compound, symmetry, system, functional, remark, result
BiLi5O5, "C2/m, #12", -, TASK, -, average electron effective mass 0.72 m0
CuK5O2Te, "P4/mmm, #123", -, PBEsol, -, atomic volume 28.2 A^3/atom
Sn2Cd3Se2Te3, "C2/m, #12", biaxially strained by +0.75% in the (001) plane, HSE06, -, atomic volume 28.2 A^3/atom
HgCaPH, "R-3m, #166", -, PBEsol, -, minimum optical phonon frequency ω_min at the Γ point (imaginary modes negative) 50.60 cm⁻¹
BiLaSrBaO6, "Cm, #8", -, mBJ, -, computed band gap E_g 3.01 eV
Bi3ScSb2Te9, "P3m1, #156", -, TM, doubtful: it includes the strain energy of another functional's geometry, formation energy per atom -0.37 eV/atom
Tl2ZnF4, I4/mmm, "+2% biaxial strain in the (001) plane, other dimensions held", HSE06, -, computed band gap E_g 5.04 eV
In2CuAgS4, "Fmm2, #42", -, HSEsol, -, computed band gap E_g 1.02 eV
Pt4SSe6Te, "P3m1, #156", -, r²SCAN+SOC, -, computed band gap E_g 0.00 eV
TaWZr2S8, P3m1, -, optB86b-vdW, -, DOS within ~0.4 eV of E_F 0.360 states/eV per atom
AuBF5, P4/n, -, r²SCAN-L, doubtful: it includes the strain energy of another functional's geometry, formation energy per atom -1.98 eV/atom
CrRh4CoAl2, P4/mmm, -, SevenNet-l3i5 (machine-learned potential), -, formation energy per atom -0.56 eV/atom